HISS predicts that an O vacancy with added Cl near the interface of nitrided SiO2 on the polar faces of 4H-SiC (0.9 Å into the amorphous SiO2 from interface 1, the Si face, (0001), of 4H-SiC against nitrided SiO2) (remark: one site in one model; shallow levels aren't counted) has a stable charge with the Fermi level at the VBM of 4H-SiC of 1 e and a stable charge with the Fermi level at the CBM of 4H-SiC of -1 e.